## Ga1 Ni2 Sb1 [Pmn2<sub>1</sub>], (001) biaxial strain, ε = +3.6%
PBEsol results
volume per atom: 15 Å³/atom

## As3 In5 P2 [Imm2], (010) biaxial strain, ε = -1%
r2SCAN results
volume per atom: 27 Å³/atom

## GaVS4 [Cmmm]
LDA results
volume per atom: 18 Å³/atom

## Al2 La1 O6 Y1 [R32]
SevenNet-l3i5 (machine-learned potential) results
volume per atom: 11 Å³/atom

## As1 B1 Ca3 O3 [P6<sub>3</sub>/mmc]
PBE results
volume per atom: 17 Å³/atom

## MgBeSe2 [P63mc]
PBEsol+D3(BJ) results
volume per atom: 21 Å³/atom

## C5 Ge1 Si5 Sn1 [Cm], (001) biaxial strain, ε = +1%
PET-MAD-S 1.6 (machine-learned potential) results
volume per atom: 18 Å³/atom

## Co1 O1 Pd1 S1 [R3m]
WC results
volume per atom: 13 Å³/atom

## Bi1 S3 Sb1 [R3m]
PBE+D3 results
volume per atom: 25 Å³/atom

## Al6P5As [P3m1]
CHGNet 0.3.0 (machine-learned potential) results
volume per atom: 21 Å³/atom

## Pd2 Se3 Te1 [P2<sub>1</sub>], (010) biaxial strain, ε = +1.6%
MACE-MPA-0 (machine-learned potential) results
volume per atom: 22 Å³/atom

## Ba2MnCdO4 [P4/mmm], -1.2% biaxial strain in the (001) plane
PBEsol results
volume per atom: 17 Å³/atom

## Mo1 Se2 Te2 W1 [P3m1], (0001) biaxial strain, ε = -1%
optB88-vdW results
volume per atom: 24 Å³/atom

## Ta3Ge2Si4 [C2]
PET-OMat-S (machine-learned potential) results
volume per atom: 15 Å³/atom

## C5 Ge1 Si4 [I-4]
LDA results
volume per atom: 10 Å³/atom

## Sn5Ge11 [Pmm2]
GFN1-xTB (tight binding) results
volume per atom: 27 Å³/atom